Formula & Space group & System & Functional & Remark & Result & measured \\
\hline
Nb2AsP & No. 44 & As_{Nb}× defect (next to 2 As and 4 P), 36 atoms/cell & r²SCAN & - & mean outward shift of the defect site's first shell of neighbours 0.056 Å; largest shift of a host atom 0.110 Å & - \\
zinc-blende cadmium sulfide(110) & No. 216 & 8.2 Å thin film & PBE+D3 & - & calculated smallest direct gap 1.860 eV & bulk CdS (zincblende, F-43m): band gap = 2.4 eV (300 K, direct) \\
Sn3SiGe2C2 & No. 156 & - & SCAN & - & density of states within about 0.4 eV of the Fermi level 0.197 states/eV per atom & - \\
molybdenum phosphide(10-10) & No. 194 & 8.3 Å thin film & PBEsol & - & surface energy 1.77 J/m2 & - \\
stolzite (lead tungstate) & - & (001) slab, 8.9 Å thin film & PBEsol & - & electron affinity 4.03 eV & - \\
LaPd2Ge2 & No. 139 & - & PET-OMat-S (machine-learned potential) & - & formation energy -0.86 eV/atom & - \\
arsenic triselenide & - & S_{Se} defect (site 3 of 3) in a sheet, 1-in-18 replacement & PBE & - & ionization potential 5.21 eV & - \\
TiCrTe4 & No. 12 & isolated sheet, 2 monolayers & LDA & - & calculated band gap 0.00 eV & - \\
D03 Fe3Co & - & - & MACE-MPA-0 (machine-learned potential) & - & volume 11.8 Å³/atom & - \\
Cd2ZnS2Se & Imm2 & (010) surface, 8.3 Å film & PBE & - & electron affinity 4.27 eV & - \\
Pt2Sn3 & No. 194 & v_{Sn}× defect (10-fold site), 30 atoms/cell & PBEsol & - & mean outward shift of the defect site's first shell of neighbours -0.062 Å; largest shift of a host atom 0.209 Å & - \\
WMo3S4Se4 & No. 6 & v_{Se}× defect (site 4 of 4), 24 atoms/cell & TPSS & - & calculated widest gap near the Fermi level 0.530 eV; calculated gap between filled and empty levels 0.530 eV & - \\
SnPb2SeTe2(11-20) & No. 164 & 4.4 Å thin film & PBEsol & - & ionization potential 4.57 eV & - \\
Pt2Ge3 & No. 62 & - & r²SCAN & - & calculated band gap 0.00 eV & - \\
TiSnS3Se & No. 156 & Ta_{Ti} defect, 1-in-4 replacement & SevenNet-0 (machine-learned potential) & doubtful: it includes the strain energy of another functional's geometry & substitution energy 0.79 eV & - \\
SnGe4SeTe4 & Cm & Bi substituting for Te (site 1 of 4), 1 in 12 & AM05 & doubtful: it includes the strain energy of another functional's geometry & substitution energy 0.95 eV & - \\
SnZnSSe & P3m1 & - & PBE & - & elastic constant C11 75.51 GPa; elastic constant C12 27.52 GPa; elastic constant C13 4.10 GPa; elastic constant C33 10.46 GPa; elastic constant C44 -3.72 GPa & - \\
MnP-type WP & Pnma & (100) surface, 5.7 Å film & LDA & - & density of states within about 0.2 eV of the Fermi level 0.538 states/eV per atom & - \\
Mg2SSe & R3m & (11-20) surface, 4.1 Å film & HSE06@PBE & - & calculated band gap 4.16 eV & - \\
nickel monoaluminide & - & thin (11-20)-oriented layer, approximately 8 Å thick, {110} in cubic notation, with gallium replacing the outermost aluminum & PBEsol & - & density of states within about 0.2 eV of the Fermi level 0.585 states/eV per atom & - \\
monoclinic gallium oxide(100) & - & 6.0 Å thin film & PW91 & doubtful: it includes the strain energy of another functional's geometry & surface energy 0.42 J/m2 & - \\
Ga8Te3Se3S2 & No. 6 & - & PBE+D3(BJ) & - & hole mass (harmonic mean over directions) 0.207 m_e & - \\
CsK3S6 & No. 8 & - & PBEsol & - & mean distance from S to its nearest neighbour 2.095 Å & - \\
Cs2AgGaCl6(11-20) & No. 164 & 7.4 Å thin film & PBE & - & mean distance to the nearest neighbour 2.603 Å; distance between the film's outermost nuclei 6.886 Å; shortest distance between two atoms 2.395 Å & - \\